Simulation summary

Q: What does DFT-r2SCAN give for a (211)-oriented surface of Sc2Ni6B (No. 225)?
A: The work function is 4.25 eV.

Task: estimate the DFT-r2SCAN result for a (130)-oriented surface of Ti3GaO (No. 63).
Answer: work function 3.96 eV

Task: estimate the DFT-r2SCAN result for a (111)-oriented surface of α-TiAu.
Answer: work function 4.08 eV

Q: What does DFT-r2SCAN give for the (130) surface of La2GdO3 (Immm)?
A: The work function is 2.74 eV.